Q: What does DFT (r2SCAN) give for LaRh₂B₂C (space group I4/mmm, No. 139)?
A: The heat of formation is -0.67 eV per atom.

Q: What does r2SCAN+rVV10 give for Eu₂SnF₆ (space group I4/mmm, No. 139)?
A: The ρ is 6.15 g/cm³, the crystal binding energy relative to isolated atoms is 5.04 eV per atom and the density of states at the Fermi level is 0.37 per eV per atom.

Task: estimate the r2SCAN, from the optical spectrum result for SrZnSb2 (space group P4/nmm).
Answer: plasma frequency ωp of the free electrons 4.46 eV

Task: estimate the DFT-LDA result for NbRhSi (space group Pnma).
Answer: TD-DFT optical penetration depth δp at λ = 30.4 nm 10.2 nm, TD-DFT optical penetration depth δp at λ = 58.4 nm 9.1 nm, TD-DFT reflectivity R at λ = 30.4 nm 2.2 % and TD-DFT reflectivity R at λ = 58.4 nm 23.1 %

Q: What does r2SCAN+rVV10 give for TeO2 (space group P212121)?
A: The ρ is 6.08 g/cm³ and the crystal binding energy relative to isolated atoms is 3.85 eV per atom.
In experiments on TeO2 (P41212), the cohesive energy is 241.8 kcal/mol, or 3.495 eV per atom. In experiments on TeO2 (phase not stated), the density is 5.91 g/cm³ (one of two forms listed, form not named).

Task: estimate the DFT (r2SCAN) result for PaUCo₂ (space group P222₁, No. 17).
Answer: current spin polarization (I_maj − I_min)/(I_maj + I_min) 0.0 %, minimum plasma frequency over all directions 2.27 eV, largest principal plasma frequency 2.63 eV, resistivity scaling figure of merit ρ0 × λ 17.3 10⁻¹⁶ Ω m², product of bulk resistivity and mean free path along the most favourable axis 15.1 10⁻¹⁶ Ω m² and worst-axis ρλ product 20.1 10⁻¹⁶ Ω m²

Q: What does DFT (r2SCAN) give for Ti₂CrFe (space group Fm3̄m, No. 225)?
A: The ρ is 6.14 g/cm³, the energy above the lowest-energy combination of other phases is 76 meV atom⁻¹, the crystal binding energy relative to isolated atoms is 4.42 eV per atom and the density of states at the Fermi level is 0.84 per eV per atom.

Task: estimate the DFT (r2SCAN) result for PdGe (palladium monogermanide) (space group P2₁3, No. 198).
Answer: total magnetic moment per atom 0.00 Bohr magnetons per atom

Q: What does DFT (r2SCAN) give for Sc₂MgRu (space group Fm3̄m, No. 225)?
A: The total magnetic moment per atom is 0.00 Bohr magnetons per atom.

Task: estimate the DFT (r2SCAN) result for K₄ZnO₂S (space group Cmmm, No. 65).
Answer: ρ 2.52 g/cm³, energy above the lowest-energy combination of other phases 58 meV atom⁻¹ and crystal binding energy relative to isolated atoms 3.03 eV per atom

Q: What does derived from HSE06 and from r2SCAN's bands with HSE06's correction to the gap (with spin-orbit coupling) give for CuBSe₂ (space group P4̄m2, No. 115) (temperature: 300, carriers: holes, doping: 19)?
A: The theoretical band-gap energy (incl. SOC) is 1.27 eV.

Q: What does r2SCAN+rVV10 give for ScTeCl (space group Cmcm, No. 63)?
A: The minimum optical vibrational frequency is 65 cm^-1 and the ω_max(Γ) with LO–TO splitting is 314 cm^-1.

Task: estimate the r2SCAN+rVV10 result for HfGeTe₃ (space group P2₁/m, No. 11).
Answer: total magnetic moment per atom 0.00 Bohr magnetons per atom

Q: What does Boltzmann equation in PET-MAD (on a structure that the potential relaxed and DFT didn't) give for CuAlTe2 (space group I-42d) (temperature: 300)?
A: The average phonon thermal conductivity at 300 K from Boltzmann transport with an ML potential is 10.40 W m⁻¹ K⁻¹, the κph at 300 K along the most thermally conductive direction, from the BTE using a machine learning potential (MLP) is 10.60 W m⁻¹ K⁻¹, the smallest principal value of the MLIP-based BTE lattice thermal conductivity tensor at 300 K is 10.1 W m⁻¹ K⁻¹, the κL anisotropy (max/min) at 300 K from the phonon BTE with an ML potential is 1.04, the average lattice thermal conductivity without isotope scattering at 300 K from the Boltzmann transport equation with a machine-learned interatomic potential is 10.60 W m⁻¹ K⁻¹ and the average phonon linewidth-to-frequency ratio at 300 K from the Boltzmann transport equation with a machine-learned interatomic potential is 1.0 %.
Measurements on it find a thermal conductivity of 0.0325 W/(cm K), or 3.25 W/(m K) (chalcopyrite).

Q: What does DFT (r2SCAN) give for InN (indium(III) nitride)?
A: The total magnetic moment per atom is 0.00 Bohr magnetons per atom.

Q: What does DFT (r2SCAN) give for ScMg₂Zr₂ (space group I4/mmm, No. 139)?
A: The average volume per atom is 23.3 A^3/atom.